First-principles data

## a-In–Ga–Zn–O with cation ratio In:Ga:Zn = 3:2:1, O atom (bonded to 2 In and 1 Ga; to 3 In and 1 Ga without the defect; 2.58 Å from the defect) at an O vacancy (charge +2; the missing O was bonded to 4 In; nearest metals In at 2.3 Å, In at 2.5 Å, In at 2.6 Å, In at 2.9 Å and In at 3.2 Å)
LAK on r2SCAN geometries results
remark: such values missed their lab check; a learned potential made the glass
C_Q(¹⁷O): 3.47 MHz

## amorphous In-Ga-Zn oxide (In:Ga:Zn = 1:4:1), O atom (bonded to 2 Ga and 1 Zn; 2.94 Å from the defect) at interstitial H (charge +1; as a hydroxyl; nearest metals Ga at 2.3 Å, Ga at 2.6 Å, In at 2.7 Å, Zn at 3.0 Å and Ga at 3.2 Å)
r2SCAN results
remark: such values missed their lab check; a learned potential made the glass
C_Q(¹⁷O): 6.25 MHz
quadrupolar asymmetry parameter ηQ: 0.16

## a-In–Ga–Zn–O with cation ratio In:Ga:Zn = 2:1:1, O atom (bonded to 2 In, 1 Ga and 1 Zn; 3.38 Å from the defect) at interstitial H (charge -1; as H on metal; nearest metals Ga at 1.6 Å, In at 2.6 Å, Ga at 2.7 Å, Zn at 2.7 Å and Ga at 2.8 Å)
HSE06 on r2SCAN geometries results
remark: such values missed their lab check; a learned potential made the glass; usually not the lowest form at this charge; the sign means little, as η is near 1
C_Q(¹⁷O): 2.87 MHz

## amorphous Ga-Zn mixed oxide with a molar Ga-to-Zn ratio of 2:1, O atom (bonded to 3 Ga; 3.18 Å from the defect) at an O vacancy (charge 0; the missing O was bonded to 2 Ga and 1 Zn; nearest metals Ga at 1.5 Å, Ga at 1.5 Å, Zn at 2.3 Å, Ga at 2.9 Å and Ga at 3.3 Å)
HSE06 on r2SCAN geometries results
remark: such values missed their lab check; a learned potential made the glass
C_Q(¹⁷O): 5.09 MHz

## amorphous In-Ga mixed oxide with a molar In-to-Ga ratio of 1:5, O atom (bonded to 1 In and 2 Ga; 2.68 Å from the defect) at an O vacancy holding one H (charge -1; as H on metal; the missing O was bonded to 1 In and 2 Ga; nearest metals Ga at 1.8 Å, In at 2.1 Å, Ga at 2.1 Å, Ga at 3.4 Å and Ga at 3.6 Å)
r2SCAN results
remark: such values missed their lab check; a learned potential made the glass; metals trap two of the electrons, and in HSE06 such forms are almost never as stable as charge +1
C_Q(¹⁷O): 4.93 MHz
quadrupolar asymmetry parameter ηQ: 0.77

## amorphous In-Ga-Zn oxide (In:Ga:Zn = 10:1:1), O atom (bonded to 4 In at 2.09 to 2.35 Å), defect-free, quenched sample 5
HSE06 on r2SCAN geometries results
remark: such values missed their lab check; a learned potential made the glass
C_Q(¹⁷O): 3.11 MHz

## amorphous In-Ga-Zn oxide (In:Ga:Zn = 5:1:3), O atom (bonded to 2 In and 2 Zn at 2.11 to 2.21 Å), defect-free, quenched sample 5
HSE06 on r2SCAN geometries results
remark: such values missed their lab check; a learned potential made the glass
C_Q(¹⁷O): 4.19 MHz

## amorphous In-Zn mixed oxide with a molar In-to-Zn ratio of 1:5, O atom (bonded to 2 In and 1 Zn at 1.86 to 2.17 Å), defect-free quenched configuration #6
HSE06 on r2SCAN geometries results
remark: such values missed their lab check; a learned potential made the glass
C_Q(¹⁷O): 5.02 MHz

## amorphous In-Ga mixed oxide with a molar In-to-Ga ratio of 1:2, O atom (bonded to 2 In and 1 Ga; 3.43 Å from the defect) at an O vacancy holding one H (charge -1; as H on metal; the missing O was bonded to 2 In and 2 Ga; nearest metals In at 1.8 Å, Ga at 2.0 Å, In at 2.1 Å, Ga at 2.5 Å and Ga at 3.7 Å)
HSE06 on r2SCAN geometries results
remark: such values missed their lab check; a learned potential made the glass; metals trap two of the electrons, and in HSE06 such forms are almost never as stable as charge +1
C_Q(¹⁷O): 6.40 MHz

## amorphous-phase Ga2O3, O atom (bonded to 3 Ga; 2.68 Å from the defect) at an O vacancy (charge 0; the missing O was bonded to 3 Ga; nearest metals Ga at 1.4 Å, Ga at 1.6 Å, Ga at 2.3 Å, Ga at 3.1 Å and Ga at 3.6 Å)
LAK on r2SCAN geometries results
remark: such values missed their lab check; a learned potential made the glass
C_Q(¹⁷O): 5.36 MHz

## amorphous In-Zn oxide (In:Zn = 5:1), O atom (bonded to 3 In and 1 Zn; 3.65 Å from the defect) at an O vacancy (charge +2; the missing O was bonded to 3 In and 1 Zn; nearest metals Zn at 2.1 Å, In at 2.4 Å, In at 2.5 Å, In at 2.6 Å and In at 3.1 Å)
HSE06 on r2SCAN geometries results
remark: such values missed their lab check; a learned potential made the glass; the sign means little, as η is near 1
C_Q(¹⁷O): 3.83 MHz

## amorphous In-Zn mixed oxide with a molar In-to-Zn ratio of 1:3, O atom (bonded to 4 Zn at 1.88 to 2.00 Å), defect-free quenched configuration #6
r2SCAN results
remark: such values missed their lab check; a learned potential made the glass
C_Q(¹⁷O): 1.64 MHz
quadrupolar asymmetry parameter ηQ: 0.20

## a-In–Ga–Zn–O with cation ratio In:Ga:Zn = 3:1:1, O atom (bonded to 1 In and 2 Ga; to 2 In and 2 Ga without the defect; 3.68 Å from the defect) at an O vacancy (charge 0; the missing O was bonded to 2 In and 2 Zn; nearest metals Zn at 1.4 Å, Zn at 1.5 Å, In at 2.4 Å, In at 2.6 Å and Zn at 3.6 Å)
LAK on r2SCAN geometries results
remark: such values missed their lab check; a learned potential made the glass
C_Q(¹⁷O): 4.40 MHz

## amorphous Ga-Zn mixed oxide with a molar Ga-to-Zn ratio of 5:1, O atom (bonded to 2 Ga and 1 Zn; 2.74 Å from the defect) at an O vacancy (charge +2; the missing O was bonded to 2 Ga and 1 Zn; nearest metals Ga at 1.6 Å, Ga at 2.4 Å, Zn at 2.8 Å, Ga at 3.4 Å and Ga at 3.6 Å)
LAK on r2SCAN geometries results
remark: such values missed their lab check; a learned potential made the glass
C_Q(¹⁷O): 5.39 MHz

## a-In–Ga–Zn–O with cation ratio In:Ga:Zn = 4:1:1, O atom (bonded to 4 In; 2.79 Å from the defect) at an O vacancy (charge +2; the missing O was bonded to 2 In and 1 Ga; nearest metals In at 2.5 Å, Ga at 2.6 Å, In at 2.6 Å, In at 3.2 Å and In at 3.5 Å)
HSE06 on r2SCAN geometries results
remark: such values missed their lab check; a learned potential made the glass
C_Q(¹⁷O): -2.57 MHz

## amorphous In-Ga-Zn oxide (In:Ga:Zn = 2:3:1), O atom (bonded to 3 Ga; to 1 In and 3 Ga without the defect; 2.92 Å from the defect) at an O vacancy (charge +2; the missing O was bonded to 2 In and 1 Ga; nearest metals In at 2.1 Å, In at 2.4 Å, Ga at 2.8 Å, Ga at 3.1 Å and Zn at 3.3 Å)
LAK on r2SCAN geometries results
remark: such values missed their lab check; a learned potential made the glass; includes a lasting rearrangement of the glass
C_Q(¹⁷O): 4.11 MHz

## amorphous In-Ga-Zn oxide (In:Ga:Zn = 2:1:3), O atom (bonded to 1 In, 2 Ga and 1 Zn; 3.25 Å from the defect) at interstitial H (charge +1; as a hydroxyl; nearest metals In at 2.5 Å, In at 2.6 Å, Ga at 2.6 Å, Zn at 2.7 Å and In at 2.7 Å)
LAK on r2SCAN geometries results
remark: such values missed their lab check; a learned potential made the glass
C_Q(¹⁷O): -2.39 MHz

## amorphous In-Ga mixed oxide with a molar In-to-Ga ratio of 2:1, O atom (bonded to 2 In and 2 Ga; 3.88 Å from the defect) at an O vacancy (charge 0; the missing O was bonded to 4 In; nearest metals In at 1.8 Å, In at 1.9 Å, In at 2.4 Å, In at 2.5 Å and Ga at 3.5 Å)
r2SCAN results
remark: such values missed their lab check; a learned potential made the glass
C_Q(¹⁷O): -3.61 MHz
quadrupolar asymmetry parameter ηQ: 0.81

## a-In–Ga–Zn–O with cation ratio In:Ga:Zn = 1:2:1, O atom (bonded to 1 In, 1 Ga and 1 Zn; to 1 In and 2 Ga without the defect; 3.28 Å from the defect) at interstitial H (charge -1; as a hydroxyl; nearest metals Ga at 2.4 Å, Ga at 2.5 Å, In at 3.1 Å, Ga at 3.3 Å and Ga at 3.3 Å)
HSE06 on r2SCAN geometries results
remark: such values missed their lab check; a learned potential made the glass; metals trap two of the electrons, and in HSE06 such forms are almost never as stable as charge +1; includes a lasting rearrangement of the glass
C_Q(¹⁷O): 4.45 MHz

## a-In–Ga–Zn–O with cation ratio In:Ga:Zn = 1:3:2, O atom (bonded to 1 Ga and 3 Zn; 3.99 Å from the defect) at an O vacancy (charge 0; the missing O was bonded to 1 In and 2 Ga; nearest metals Ga at 1.8 Å, In at 1.8 Å, Ga at 2.8 Å, Ga at 3.3 Å and Zn at 3.3 Å)
HSE06 on r2SCAN geometries results
remark: such values missed their lab check; a learned potential made the glass
C_Q(¹⁷O): 3.11 MHz

## amorphous In-Zn oxide (In:Zn = 2:1), O atom (bonded to 3 In; 2.71 Å from the defect) at interstitial H (charge -1; as H on metal; nearest metals In at 1.9 Å, In at 2.0 Å, Zn at 2.9 Å, In at 3.1 Å and In at 3.1 Å)
LAK on r2SCAN geometries results
remark: such values missed their lab check; a learned potential made the glass; usually not the lowest form at this charge
C_Q(¹⁷O): 3.33 MHz

## a-In–Ga–Zn–O with cation ratio In:Ga:Zn = 2:1:2, O atom (bonded to 1 In, 1 Ga and 2 Zn; 3.55 Å from the defect) at interstitial H (charge +1; as a hydroxyl; nearest metals Zn at 2.5 Å, Ga at 2.5 Å, Zn at 2.5 Å, In at 2.7 Å and In at 2.7 Å)
r2SCAN results
remark: such values missed their lab check; a learned potential made the glass; includes a lasting rearrangement of the glass
C_Q(¹⁷O): 2.35 MHz
quadrupolar asymmetry parameter ηQ: 0.36

## a-In–Ga–Zn–O with cation ratio In:Ga:Zn = 1:1:4, O atom (bonded to 1 In, 1 Ga and 2 Zn; 3.58 Å from the defect) at an O vacancy (charge +2; the missing O was bonded to 1 Ga and 2 Zn; nearest metals Zn at 2.1 Å, Zn at 2.3 Å, Ga at 2.9 Å, Zn at 3.1 Å and Zn at 3.2 Å)
LAK on r2SCAN geometries results
remark: such values missed their lab check; a learned potential made the glass
C_Q(¹⁷O): 2.80 MHz

## amorphous In-Ga oxide (In:Ga = 1:1), O atom (bonded to 2 In and 1 Ga; 3.02 Å from the defect) at an O vacancy holding one H (charge -1; as H on metal; the missing O was bonded to 3 In and 1 Ga; nearest metals Ga at 1.5 Å, In at 2.4 Å, In at 2.4 Å, In at 2.5 Å and Ga at 3.6 Å)
HSE06 on r2SCAN geometries results
remark: such values missed their lab check; a learned potential made the glass; it may ionize in a larger cell; metals trap two of the electrons, and in HSE06 such forms are almost never as stable as charge +1
C_Q(¹⁷O): 1.99 MHz